Calculated properties

Task: estimate the PET-MAD-S 1.6 (machine-learned potential) result for CsBrF<sub>2</sub> (Pnnm, orthorhombic).
Answer: compression modulus 11 GPa

Task: estimate the rigid-ion Morse (force field) result for Zn6ZrO8 (Fm-3m).
Answer: compression modulus 139 GPa

Q: What does GGA-PBEsol give for YAl<sub>2</sub>ScO<sub>6</sub> (P1, triclinic)?
A: The compression modulus is 164 GPa.

Task: estimate the GGA-PBEsol result for Mg<sub>4</sub>NbPN<sub>6</sub> (Cm, monoclinic).
Answer: compression modulus 138 GPa

Q: What does PET-OMat-S (machine-learned potential) give for BaSrAsI (R3m, rhombohedral)?
A: The compression modulus is 23 GPa.

Q: What does GGA-PBEsol give for Eu2Co4AsP3 (Amm2)?
A: The compression modulus is 108 GPa.

Task: estimate the SOGGA result for TaNbAsP (Pc, monoclinic).
Answer: compression modulus 203 GPa

Task: estimate the HSE result for CaRh2GaSi (I4mm).
Answer: compression modulus 109 GPa